{"compound": "ScIrGa2", "space_group": "Cmcm", "system": "+3% uniaxial strain along [010], other dimensions held", "method": "DFT-r2SCAN", "average nearest-neighbor distance [Å]": 2.621, "smallest first-neighbour distance of gallium [Å]": 2.550, "longest center-to-vertex distance in the Ga coordination polyhedron [Å]": 3.273}
{"compound": "PRu2Zn", "space_group": "P4/mmm", "method": "PET-MAD-S 1.6 (machine-learned potential)", "K_0 [GPa]": 204}
{"compound": "Ir5LiAl4", "space_group": "P4/mmm", "method": "DFT-r2SCAN", "volume [A^3/atom]": 13}
{"compound": "CoLa2MnSi6", "space_group": "Amm2", "system": "biaxial ε_∥ = -1.5%, (001) plane", "method": "DFT-PBEsol", "average DOS within approximately ±0.2 eV of the Fermi level [states/eV per atom]": 0.428, "elastic strain energy [meV atom⁻¹]": 5.247, "mean biaxial stress (tension positive) [GPa]": -3.416}